Calculated properties

Crystal  System  Method  Remark  Result
bare Ru(0001)  reaction HfCp2Cl2 → C10H9Cl2Hf* + H* (by C-H scission; HfCp2Cl2 = dichlorobis(cyclopentadienyl)hafnium) at a full inhibitor layer of aniline (bound by aniline → C6H6N* + ½ H2; 1.9 per nm²), 1.57 nm² cell, gas at 10 Pa  transition-state theory on rev-vdW-DF2//r²SCAN+rVV10  not checked against measurements; with estimated vibrations  Arrhenius E$_a$ of the reaction from the adsorbed state at 250 °C 0.53 eV; log10 of the first-order rate constant for reaction of the adsorbed species, in s⁻¹, at 250 °C 8.0; log10(k$_{rev}$/s⁻¹) at 250 °C 8.4; log10 of the reaction probability per surface collision at 250 °C -1.8
SiH$_2$N(C(CH$_3$)(NCH$_3$))(CH$_3$)* → Me-amd* + SiH$_2$* on the Cu(111) surface  Me-amd: N,N'-dimethylacetamidinate  harmonic transition-state theory on RPBE//rev-vdW-DF2  -  log10 k$_f$(200 °C) in s⁻¹ 3.4; log10 k$_f$(300 °C) in s⁻¹ 5.0; log10 k$_f$(400 °C) in s⁻¹ 6.1; lg(k$_{rev}$/s⁻¹) at 300 °C, site-normalised, unit coverages 9.3
thiophene adsorbed on amorphous Al2O3 with 7.2 OH per nm²  coverage 0.90 × 10¹⁴ cm⁻², molecular state  r²SCAN+rVV10  one small patch, and a learned potential made the glass; the surface is metastable, as it has a lower form; a bond of the surface opens  smallest interatomic distance between non-bonded adsorbate C and surface H atoms 2.23 angstrom
CHOH(a) → CH(a) + OH(a), Ti$_5$Si$_3$(0001), Si/Ti termination  -  harmonic transition-state theory on r²SCAN+rVV10//rev-vdW-DF2  the same calculation in rev-vdW-DF2 missed its lab check on barriers; run without spin, with rev-vdW-DF2's change with spin added; the program warned about an electronic state  log10 k$_f$(200 °C) in s⁻¹ 12.2; log10 k$_f$(300 °C) in s⁻¹ 12.4; log10 k$_f$(400 °C) in s⁻¹ 12.5; lg(k$_{rev}$/s⁻¹) at 300 °C, site-normalised, unit coverages -10.8
gas-phase dissociative electron attachment e⁻ + WO2(OMe) → WO(OMe) + O⁻  -  r²SCAN-D4//ωB97X-D3(BJ)  not checked against measurements  thermochemical reaction threshold ΔE(0 K) 5.95 eV
the gas-phase reaction Cu(thd)2 + NH3 → Cu(NH2)(thd) + Hthd  thd: 2,2,6,6-tetramethyl-3,5-heptanedionato  PBE0-D3(BJ)  not checked against measurements  ΔH$_{rxn}$ at 298 K 104.3 kJ mol⁻¹; ΔS of reaction at T = 298 K and p = 1 bar 59 J/(mol K)
reaction NbHCp2* → NbH(Cp)* + (Cp)* on Si-terminated NbSi2(10-12)  -  rev-vdW-DF2  the barrier may be far too high, as the path may not begin at the reactant's lowest pose; the saddle is mainly another motion than the bond's breaking  r(Nb···C) of the scissile bond in the transition structure 2.59 angstrom; transition-state imaginary-mode wavenumber with immobile slab atoms, sign dropped 45 1/cm; Q$_{ads}$^TS (Bader, net) -0.17 e; ZPE correction to the forward barrier -0.10 eV
a free-standing (001) film of 6 cation layers cut from polar orthorhombic (Pca21) HfO2  polar axis c, with 2 × (OH⁻ added on the positive face and H⁺ added on the negative face) per 26 Å² cell, faces named by its polarization as cut  r²SCAN on r²SCAN+rVV10 geometries  not checked against measurements; the film left that phase as it relaxed, and what it became depends on the search; rough, as the bare film leaves this phase  E(products) − E(reactants) per pair of charges put on the faces when the bare slab takes up H$_2$O -2.091 eV